| Crystal | Space group | Case | Method | Remark | Result |
|---|---|---|---|---|---|
| C₆H₁₁Cl₃O₂ | P2₁/c, No. 14 | at 2 GPa | DD-RSH-CAM | - | computed E_g^dir 9.790 eV |
| Sc₂Cr₂CSi₂ | C2/m, No. 12 | +2% uniaxial strain along [001] | r2SCAN meta-GGA | - | electronic density of states near the Fermi level (within about 0.2 eV) 0.348 states/eV per atom; E(ε) − E(0) 2.910 meV/atom; uniaxial stress (tension positive) 3.303 GPa |
| FeAu₅Ag₂ intermetallic | I4/mmm, No. 139 | - | r2SCAN+rVV10 | without LO-TO splitting | highest Γ-point phonon frequency 169 cm⁻¹ |
| Ta₄AlW₅ intermetallic | P4/mmm, No. 123 | -2.4% biaxial strain in the (100) plane | HSE06 hybrid DFT | - | mean atomic volume 16.1 Å³ per atom |
| ordered Ba₀.₅Sr₀.₅Te | P4/mmm, No. 123 | - | DFT (PBEsol) | - | K_0 34 GPa |
| Pd9NiAg2 | P4/mmm | - | PET-OMat-S (machine-learned potential) | - | formation energy from the elements -0.01 eV/atom |
| Cu2HgSiSe4 | I-42m | - | MACE-MPA-0 (machine-learned potential) | - | min. optical phonon freq. at Γ (imag. as negative) 36.03 cm⁻¹ |
| C₂₆H₂₆S₂ | P1̄, No. 2 | at 3 GPa | r2SCAN+D3(BJ) | without LO-TO splitting | highest Γ-point phonon frequency 3247 cm⁻¹ |